Compound  Symmetry  Theory  Remark  ΔH_f [eV atom⁻¹]
ZrTa2Ga4  I4/mmm  SCAN+rVV10  -  -0.48
CaNi2InZn2  P-3m1  r²SCAN  -  -0.20
Pb2Ge3SeTe4  Imm2  HSE06  -  -0.19
wolframite-type GaNbO4  -  optB88-vdW  doubtful: it includes the strain energy of another functional's geometry  -2.62
YGa2Cu3O6  C2/m  PBEsol  doubtful: it relaxed to a cell whose proportions differ from the given one's by over 8%  -1.70
Cs2Sb2SeTe3  P1  PBEsol  -  -0.52
K2CuBi  Cmcm  PBEsol  -  -0.19
SrSn2N2  R-3m  SevenNet-l3i5+D3(BJ) (machine-learned potential)  doubtful: it relaxed to a cell whose proportions differ from the given one's by over 8%  -0.43
Sc3Zr3Ru3Cu2Pt  Imm2  PBEsol  -  -0.55
CaPdGa2Si  I4mm  PET-OMat-S (machine-learned potential)  -  -0.58
Ca3BN3  P4/mmm  MACE-MPA-0 (machine-learned potential)  -  -1.14
BaCuSb  P-6m2  vdW-DF2  -  -0.77